tetragonal P42/nmc ZrO2 with Ca and Mo substituting 6.25% and 6.25% of the cations, respectively (stress-free, one quasi-random Zr28Ca2Mo2O64 cell) was studied in r²SCAN+rVV10, where its effective coordination number of Ca equals 7.7, its mean bond length of Ca equals 2.359 Å, its effective coordination number of Zr equals 6.6, its mean bond length of Zr equals 2.150 Å, its effective coordination number of Mo equals 4.1 and its mean bond length of Mo equals 1.806 Å.

CaO:Ba (rock salt, 4 Ba_Ca in 16 f.u.) (one quasi-random cell, stress-free, space group P1) was studied in r²SCAN+rVV10 (remark: not checked against measurements), where its effective coordination number of Ca equals 5.6, its largest displacement of Ca from its ideal site equals 0.29 Å and its largest displacement of O from its ideal site equals 0.40 Å.